Simulation summary

PbCsCl2F (Cmmm)
functional: PBEsol+D3(BJ)
remark: doubtful: it includes the strain energy of another functional's geometry
formation energy referenced to the Amm2 phases of CsPbF3 and CsPbCl3: 13.36 meV/atom